compound	symmetry	system	method	remark	result
SiGe (F-43m) with Bi on 1.56% of the Ge sites (3.7×10²⁰ cm⁻³)	-	ordered alloy, periodic array of neutral dopants, at the undoped r2SCAN lattice, no spin-orbit coupling	LAK on r2SCAN geometries	not checked against measurements	electron–dopant coupling strength (RMS matrix element × cell volume, Δk = 0.57 Å⁻¹, 0.04 eV from the CB edge) 41 eV Å³
bare (100) face of TiN	-	O atom (bonded to H and O, and to Ti of the surface) of intact adsorbed H2O2, coverage = 0.86/nm2	r2SCAN on r2SCAN+rVV10 geometries	at best metastable, as a reacted form is lower	ground-state QTAIM charge of O -0.72 e; final-state Bader charge of O, including the core-hole charge -0.84 e; Bader electrons gained by the adsorbate upon core-hole creation (overestimates the charge transfer) 0.94
the gas-phase dissociative electron attachment e⁻ + PMe2Ph → PMePh⁻ + CH3	-	-	r2SCAN-D4//ωB97X-D3(BJ)	not checked against measurements	0 K thermochemical threshold energy 1.41 eV
amorphous Si3N4 with 4.3 NH2 and 4.3 NH per 100 Å² of surface	-	reaction N-[C3H7Cl2Si]* + Hf(NMe2)4 → N-Hf(NMe2)3* + [C3H7Cl2Si]NMe2 (Hf(NMe2)4 = tetrakis(dimethylamido)hafnium) at a full inhibitor layer of trichloro(propyl)silane (bound by Si(nPr)Cl3 + H* → SiC3H7Cl2* + HCl; 2.6 per nm²), less one molecule per cell,, 1.16 nm² slab cell, gas phase at 10 Pa	transition-state theory on optB88-vdW//r2SCAN+rVV10	not checked against measurements; a higher saddle may lie on the way; from a constrained structure, not a true saddle; its edge-sharing tetrahedra may be unusually reactive; one patch of a glass that a learned potential made; the slab has a lower form; with estimated vibrations	log10(k/s⁻¹) from the adsorbed state at 250 °C -19.8
amorphous HfSiO4	-	reaction Hf-O + NH3 → Hf-NH2 + H-O of one molecule with one Hf-O bond, at one 2.11 Å bond picked as typical, with the attacked Hf bonded to 6 O, and the leaving O to 1 Si and 2 Hf at angles of 92° and 135° to the bond	r2SCAN+rVV10	not checked against measurements; a learned potential made the glass; the search is unsure in glasses with a metal	insertion energy of the intact molecule from the gas phase to a site beside the bond in the empty glass -0.42 eV
MoFCl2 + Cl⁻ channel of DEA to gaseous MoFCl3	-	-	r2SCAN-D4//ωB97X-D3(BJ)	not checked against measurements	0 K thermochemical threshold energy 0.05 eV
amorphous In-Ga-Zn-O (In:Ga:Zn = 3:1:1)	-	In atom (neighbours O at 2.04, 2.07, 2.12 and 2.14 Å; nearest metal In at 3.26 Å; 2.08 Å from the defect) with the most spin in its sphere at an O vacancy (charge +1; the missing O was bonded to 3 In; nearest metals In at 2.1 Å, In at 2.1 Å, In at 2.1 Å, Ga at 3.5 Å and In at 3.8 Å)	HSE06 on r2SCAN geometries	a learned potential made the glass; this form is never the stable one in HSE06	Ns↑ − Ns↓ in the atom's PAW sphere 0.045 electrons; atomic p spin population (PAW sphere) 0.036 electrons; local d spin magnetization in the PAW sphere 0.013 electrons
amorphous In-Ga-Zn-O (In:Ga:Zn = 5:1:6)	-	O atom (neighbours Ga at 1.88 Å (which has 4 O), Zn at 2.02 Å (4 O), In at 2.15 Å (6 O), Zn at 2.19 Å (5 O)), pristine, quenched model 2, 1 eV broadening, energies calibrated against the measured ZnO peak	LAK with a full core hole on r2SCAN geometries	such values missed their lab check; a learned potential made the glass	E_onset (O K-edge, σ = 0.25 Mb) 532.30 eV; E_centroid (O K-edge XAS, 528–548 eV) 538.34 eV; energy position of peak 1 of 2 in the O K-edge X-ray absorption near-edge structure 534.8 eV; photon energy of O K-edge absorption peak 2 of 2 538.7 eV
monoclinic P21/c HfO2 with 3.12% anion-site N doping and 1.56% of O sites vacant for charge compensation	-	Hf32O61N2 supercell in its lowest-energy orientation, clamped to the +2% biaxially strained (111) plane of the polar phase	r2SCAN+rVV10	-	density 10.472 g/cm3; effective frequency of the polar phonons 342 cm-1
subsurface interstitial N under the Ru(0001) surface	-	1.7 N atoms/nm², most stable site 2.15 to 4.3 Å deep	rev-vdW-DF2	-	lowest of the three vibrational frequencies of N (host atoms fixed) 409 cm-1; second lowest of the three N normal-mode frequencies in a rigid host 546 cm-1; highest of the three N normal-mode frequencies in a rigid host 547 cm-1
two-atom system of uncharged He and Rb in free space	-	lowest-energy state found, with respect to the isolated atoms	scalar-relativistic r2SCAN	not checked against measurements	interatomic potential at 0.07 Å 8899.1 eV; interatomic potential at 0.1 Å 5216.8 eV; interatomic potential at 0.125 Å 3630.1 eV; interatomic potential at 0.15 Å 2635.9 eV; interatomic potential at 0.2 Å 1517.6 eV; interatomic potential at 0.25 Å 961.2 eV
amorphous Ga-Zn mixed oxide with a molar Ga-to-Zn ratio of 1:2	-	Ga atom (neighbours O at 1.83, 1.85 and 1.88 Å; nearest metal Zn at 2.68 Å; 3.48 Å from the defect) with the most spin in its sphere at an O vacancy holding one H (charge 0; as H on metal; the missing O was bonded to 2 Ga and 2 Zn; nearest metals Ga at 1.8 Å, Zn at 2.6 Å, Zn at 2.8 Å, Zn at 3.3 Å and Ga at 3.4 Å)	HSE06 on r2SCAN geometries	a learned potential made the glass; this form is never the stable one in HSE06	Ns↑ − Ns↓ in the atom's PAW sphere 0.082 electrons; atomic p spin population (PAW sphere) 0.111 electrons; local d spin magnetization in the PAW sphere 0.014 electrons
amorphous In-Ga mixed oxide with a molar In-to-Ga ratio of 1:5	-	Ga atom (bonded to 4 O; 3.86 Å from the defect) at an O vacancy holding one H (charge -1; as H on metal; the missing O was bonded to 1 In and 3 Ga; nearest metals Ga at 1.5 Å, Ga at 2.1 Å, Ga at 2.1 Å, In at 2.3 Å and In at 3.5 Å)	LAK on r2SCAN geometries	such values missed their lab check; a learned potential made the glass; metals trap two of the electrons, and in HSE06 such forms are almost never as stable as charge +1	gallium-71 quadrupolar coupling C_Q 24.1 MHz
surface formed by adsorbing HF on bare InP(110) at an areal density of 0.7 nm⁻²	-	removal of one surface atom as InF(g), A = 1.47 nm² per surface cell	rev-vdW-DF2//r2SCAN+rVV10	not checked against measurements; an upper bound	E_rem, lowest value among the sites found, any ligands sourced from the surface 2.04 eV
Sn atom occupying an Ti site in amorphous Ti42Si8N50	-	mean value over the sites sampled	RPBE on r2SCAN geometries	not checked against measurements; a learned potential made the glass	formation energy of the substitutional atom, bulk Sn and Ti references 4.22 eV
monoclinic ZrO2	P21/c	Cl on O's site next to a vacancy of O, charge -2, spin 1/2, on the O site with 4 Zr at a mean 2.21 Å and the O site with 3 Zr at a mean 2.09 Å, about C1 symmetry, nucleus: Zr with 7 O at 2.05 to 2.40 Å, 5.65 Å from the atom with the most spin	PBEsol on HSE06 geometries	not checked against measurements	CQ(⁹¹Zr) 23.2 MHz
amorphous In-Ga-Zn oxide (In:Ga:Zn = 2:1:3)	-	Zn atom (neighbours O at 1.89, 1.96 and 1.98 Å; nearest metal In at 2.77 Å; 1.91 Å from the defect) with the most spin in its sphere at an O vacancy (charge +1; the missing O was bonded to 3 In and 1 Zn; nearest metals Zn at 1.9 Å, In at 2.1 Å, In at 2.6 Å, In at 2.6 Å and In at 3.2 Å)	LAK on r2SCAN geometries	not checked against measurements; a learned potential made the glass; it may ionize in a larger cell; the isotropic part lacks core polarization; this form is never the stable one in HSE06	⁶⁷Zn Fermi contact coupling constant 296 MHz; ⁶⁷Zn hyperfine tensor eigenvalue closest to zero 282 MHz; ⁶⁷Zn hyperfine principal value (intermediate in magnitude) 286 MHz; principal ⁶⁷Zn hyperfine coupling constant of largest magnitude 320 MHz
an O vacancy with added 2 F near the interface of amorphous Al2O3 on amorphous In3GaZn2O8	-	0.6 Å into the amorphous In3GaZn2O8 from interface 2	HSE06 hybrid DFT	one site in one model; a lower structure may be missing; not checked against measurements	Eb (positive = bound) vs. 2 isolated interstitial F atoms 5.9 Å into a-In3GaZn2O8, EF at the VBM of a-In3GaZn2O8 2.28 eV; interstitial-F binding energy (positive if bound) relative to 2 separate F_i 5.9 Å into amorphous In3GaZn2O8, Fermi energy at the a-In3GaZn2O8 gap center 2.28 eV; binding energy, positive = bound, referenced to 2 separate F interstitial atoms 5.9 Å into the amorphous In3GaZn2O8, at EF = EC(a-In3GaZn2O8) 2.28 eV
gas-phase dissociative ionization e⁻ + InMe2(AsH3) → InMe(AsH3)⁺ + CH3 + 2 e⁻	-	-	PBE0-D3(BJ)//ωB97X-D3(BJ)	not checked against measurements	0 K thermochemical threshold energy 7.95 eV
Ir(CO) + NO⁺ product channel in the gas-phase dissociation of Ir(CO)(NO)⁺	-	-	ωB97M-V//ωB97X-D3(BJ)	not checked against measurements; unsure, as CCSD(T) disagrees; the double hybrid and the other functionals disagree	dissociation energy at 0 K 3.00 eV
α-Al2O3 (surface orientation (0001), no adsorbates)	-	ordered monolayer of the amine C18H39N (R-NH2 → RNH2*, R = octadecyl), coverage 3.41 molecules nm⁻², 2 per surface cell	rev-vdW-DF2	this kind of calculation missed its lab check; such changes were mostly too negative	surface-dipole contribution to the work function change on coating (vacuum-level step, no band bending) -2.07 eV
a-InGaZnO (In:Ga:Zn = 1:1:2) with one O atom replaced by Cl	-	at an O site originally bonded to In at 2.04 Å, Zn at 2.07 Å, Zn at 2.10 Å, In at 2.17 Å, Fermi level at the conduction band minimum, against ½Cl2 and ½O2	r2SCAN meta-GGA	a learned potential made the glass; not checked against measurements; one site in one model; includes a lasting rearrangement of the glass	charged-state formation energy (q = +1) 0.50 eV
breaking of the In-O bond in a cluster model of In2O3, In(OH)F(H2O)-OIn(OH)2(H2O), on reaction with HF in the aqueous phase	-	microsolvated by 3 extra waters, 1 mol/L etchant, metal binds the entering ligand first	ωB97M-V/SMD//B3LYP-D4	this method missed its lab check; the metal has fewer neighbors than in many solids, so may react far more easily than its film; the metal may hold too few waters; ωB97M-V's barriers on metals are below measured ones; forms with a further bridge, which can be much lower, were left out	ΔG‡(25 °C, largest rise from reactants or any earlier minimum) 45.2 kJ/mol; log10 of the Eyring rate constant per bond (s⁻¹) at 25 °C and 1 M etchant 4.9
bixbyite In2O3	Ia-3	N_O-Si_In associate, charge 0, C1 symmetry, local vibrational mode: the 3rd highest of 7 found about its light atoms	r2SCAN meta-GGA	the structure may be metastable in r2SCAN	angle of the mode eigenvector to a ⟨110⟩ axis at the defect's silicon atom 15 °